DFT results

rev-vdW-DF2 predicts that the bond scission of adsorbed SiF2CH3 that gives SiFCH3* and F* on platinum (111) has a Si-F separation at the saddle point for the dissociating bond of 2.57 Å, an imaginary frequency of the transition state (magnitude, rigid slab) of 138 cm-1, a q_ads(TS), net Bader charge of 0.35 e and a ΔE_ZPE‡ for the forward reaction of -0.05 eV. rev-vdW-DF2 gives the bond scission of adsorbed SiF3 that gives SiF2* and F* on rhodium (100) a Si-F separation at the saddle point for the dissociating bond of 2.42 Å, an imaginary frequency of the transition state (magnitude, rigid slab) of 128 cm-1, a q_ads(TS), net Bader charge of -0.14 e and a ΔE_ZPE‡ for the forward reaction of -0.04 eV. rev-vdW-DF2 gives the reaction SiF2N(CH3)2* → SiFN(CH3)2* + F* on Si/Ti-terminated Ti5Si3(0001) (remark: the program warned about an electronic state; the barrier may be too low, as DFT didn't follow the whole path) a Si-F separation at the saddle point for the dissociating bond of 2.57 Å, an imaginary frequency of the transition state (magnitude, rigid slab) of 46 cm-1, a q_ads(TS), net Bader charge of -1.11 e and a ΔE_ZPE‡ for the forward reaction of -0.03 eV.